First-principles data

[hybrid DFT (HSE06)] Na2Ga2Se3Te [C2]: volume = 28.5 Å³/atom
[hybrid DFT (HSE06)] BaSr3Zn2 [P4mm], +2% uniaxial strain along [001]: density of states within about 0.2 eV of the Fermi level = 0.831 states/eV per atom, energy relative to the unstrained cell = 1.306 meV/atom, uniaxial stress, positive in tension = 0.546 GPa
[r²SCAN+D3(BJ)] SnWMoS6 [Cm], +2% [010] uniaxial strain, lateral dimensions fixed: lowest optical phonon at the zone centre (negative if imaginary) = 43.48 cm⁻¹
[r²SCAN+D3(BJ)] beta-gallium monosulfide [P6_3/mmc], [1-100]–[0001] shear strain: +1.2%: calculated band gap = 1.94 eV; vs experimental value: unstrained GaS (P63/mmc): band gap 2.5 eV
[AM05+SOC] MnNi5 [P-6m2]: density of states within about 0.2 eV of the Fermi level = 1.970 states/eV per atom, largest spin moment on one atom = 1.226 μB, largest orbital moment on one atom, in size = 0.056 μB
[PET-MAD-S 1.6 (machine-learned potential)] KTaAs2 [I-42d]: volume = 33.9 Å³/atom
[rVV10] Al2Te5 [Cmc2_1], under biaxial strain of +1% in the (001) plane (remark: without LO-TO splitting): top optical phonon = 355 cm-1
[DD-PBE0] LiZrIrPb [F-43m]: calculated smallest direct gap = 1.937 eV